According to r2SCAN+D3, hcp Ho has a bulk modulus of 44 GPa. In experiments on it, the bulk modulus is 40 GPa.